Calculated properties

r2SCAN on r2SCAN+rVV10 geometries gives an N atom (in C2H6N; bonded to 2 C, and to Al of the surface) of reacted ZrCp(NMe2)3 (split into C9H17N2Zr (on Al and N) and C2H6N (on Al)) on AlN(10$\bar{1}$0) (clean surface) (adsorbate coverage of 0.59 per nm²) (remark: other products may be lower) an atoms-in-molecules (AIM) charge on N in the ground state of -1.47 e, a Bader charge on N in the core-hole state, including the charge of the hole of -1.29 e and an adsorbate Bader electron gain in the core-hole state (overstates charge transfer) of 0.16.